Simulation summary

We ran DD-RSH-CAM on a molybdenum substitutional on strontium in cubic strontium titanium trioxide (Pm-3m) and found that its distance from the Mo atom to its nearest neighbour, O (charge 0) is 1.98 Å and its displacement of the Mo atom from the lattice site (charge 0) is 1.00 Å.

We ran DD-RSH-CAM on interstitial Mo in MgZnO2 (Pmc21) (an ordered alloy) (remark: this charge state isn't settled) and found that its distance from the Mo atom to its nearest neighbour, O (charge +6) is 1.72 Å, its distance from the Mo atom to its nearest neighbour, O (charge +5) is 1.72 Å, its distance from the Mo atom to its nearest neighbour, O (charge +3) is 2.05 Å and its distance from the Mo atom to its nearest neighbour, O (charge +2) is 1.90 Å.